Computed values

AlB3N4 (Amm2)
functional: PBEsol
static permittivity: 8.5